Computed values

| formula | case | functional | remark | surface energy [J/m²] |
|---|---|---|---|---|
| the (001) surface of antipolar orthorhombic (Pbca) Hf0.5Zr0.5O2 | long axis a, bare, lowest termination found | r²SCAN+rVV10 | not checked against measurements | 2.13 |